Computed values

At the LDA (VWN) level, the (001) face of NbTi₂N₃ (space group I4/mmm) (19.2 Å film) shows a N(E) within ~0.2 eV of EF of 0.429 states/eV per atom. At the r2SCAN+D3(BJ) level, phosphorus substituting for selenium in MoSSe (space group P-6m2) (1 in 8) shows an energy of substitution of 1.41 eV. According to r2SCAN+rVV10, Ta substituting for Mo in SnMoS4 (space group P-6m2) (1 in 4) (remark: doubtful: it includes the strain energy of another functional's geometry) has an energy of substitution of -1.23 eV. According to DFT-PBE, the (001) face of La₂SO₆ (space group C2/c) (15.9 Å film) (remark: doubtful) has a computed smallest direct gap of 4.628 eV. Experimentally, bulk La2SO6 (monoclinic, C2/c) has a band gap of 5.3 eV. According to PBE+D3(BJ), SnVS₂Se₂ (space group Pm) has a length of lattice vector a of 5.703 Å, a unit-cell edge length b of 3.459 Å, a unit-cell parameter c of 6.487 Å, a ρ of 5.086 g/cc, a mean NN distance of 2.446 Å and a lattice angle β of the conventional cell of 91.91 °. At the HSE06+D3(BJ) level, BaI₂ (space group P-62m) shows a computed largest gap near EF of 4.031 eV and a computed energy gap between occupied and unoccupied states of 4.031 eV. At the DFT-PBE level, B₄Ge (space group Cm) shows a N(E) within ~0.4 eV of EF of 0.100 states/eV per atom. At the DFT-PBEsol level, a neutral missing oxygen atom (next to 2 Re) in MoRe₃O₁₂ (space group Im-3m) (32-atom cell) (remark: doubtful) shows a N(E) within ~0.4 eV of EF of 0.247 states/eV per atom. At the DFT-PBE level, a neutral missing arsenic atom in Ga₃AsSb₂ (space group P3m1) (under +3% of biaxial strain in the (0001) plane ({111} on the underlying cubic axes), 24-atom cell) (remark: doubtful) shows a N(E) within ~0.4 eV of EF of 0.159 states/eV per atom. According to DFT (LDA), the (010) face of NiMnP (space group Pnma) (6.9 Å film) has a specific surface energy of 2.42 J m-2. According to DFT-PBEsol, a neutral germanium-on-hafnium antisite (site 2 of 2) in Hf₂GeSiO₈ (space group I-4) (24-atom cell, from the pure elements) (remark: doubtful) has an E_f of 8.41 eV. At the DFT-PBE level, zinc substituting for sodium in elpasolite AlNaK₂F₆ (1 in 4) shows an energy of substitution of 4.30 eV. According to DFT (r2SCAN), the (110) face of face-centered cubic Ti (14.3 Å film) has a N(E) within ~0.2 eV of EF of 1.329 states/eV per atom. According to r2SCAN+D3(BJ)-ATM, a neutral missing oxygen atom (site 1 of 4) in ZnCdMg₂O₄ (space group Pmm2) (32-atom cell) has a computed largest gap near EF of 2.029 eV and a computed energy gap between occupied and unoccupied states of 2.029 eV. According to r2SCAN+rVV10, a sheet of Hf3ZrSe8 (space group C2/m) (2 layers) has a VBM depth below vacuum of 5.91 eV. According to revPBE, tungsten substituting for titanium in D019 GaTi₃ (1 in 18) (remark: doubtful: it includes the strain energy of another functional's geometry) has an energy of substitution of 0.51 eV. At the SevenNet-l3i5 (machine-learned potential) level, the (001) face of MnP-type NiSi (13.8 Å film) shows a specific surface energy of 1.68 J m-2. According to LAK, Al₄Sb₃As (space group P-43m) has a ΔHf of -0.30 eV per atom. According to DFT (LDA), Fe₃Mn₃Sb₂P (space group P-6) has a N(E) within ~0.4 eV of EF of 0.769 states/eV per atom, a spin polarization P close to the Fermi level of -40.39 % and a maximum site-projected spin moment of 2.912 Bohr magnetons. At the PBE+D3(BJ) level, aluminum substituting for titanium in 1T-TiSe₂ (1 in 9) shows an energy of substitution of 1.81 eV. At the BLYP level, a neutral missing antimony atom in FeNiSb (space group R3m) (24-atom cell, from the pure elements) (remark: doubtful: it includes the strain energy of another functional's geometry) shows an E_f of 2.17 eV. According to rev-vdW-DF2, the (001) surface of RhGe (space group Pnma) (9.7 Å film) has a N(E) within ~0.2 eV of EF of 0.554 states/eV per atom. At the DFT-PBEsol level, the (010) face of NbTaAsP (space group Pc) (4.8 Å film) shows a specific surface energy of 1.95 J m-2. At the DFT-PBEsol level, the (100) face of TiHfN (space group Cmmm) (7.0 Å film) shows a work function φ of 3.62 eV.